{"formula": "amorphous Si3N4 slab terminated by NH2 (4.3 nm⁻²) and NH (4.3 nm⁻²)", "case": "surface N atom (bonded to H and Si, and to Si of the adsorbate; 1.1 Å below the adsorbate-free surface's top heavy atom) beside intact adsorbed SiCl4, 0.86 nm⁻² coverage", "xc": "r2SCAN+rVV10", "remark": "one small patch, and a learned potential made the glass; the surface is metastable, as it has a lower form; a bond of the surface opens", "r(N-H) [Å]": 1.01, "r(N-Si) [Å]": 1.72, "r(N_surf–Si_ads) [Å]": 1.72}
{"formula": "α-cristobalite SiO2(101) with 4.9 single silanols per nm²", "case": "N atom (in C4H11N2, which has no bond to the surface; bonded to H and 2 C; donating an H bond to O; N-C 1.32 to 1.45 Å) of reacted N,N'-dimethylacetamidine (turned into C4H11N2 (with H from the slab, with no bond to the surface)), coverage 0.61 per nm²", "xc": "r2SCAN+rVV10", "remark": "other products may be lower", "r(N-H) [Å]": 1.01, "H···A contact length of the donated hydrogen bond (A = O) [Å]": 2.20, "vertical position with respect to the top non-H surface atom prior to adsorption [Å]": 1.3}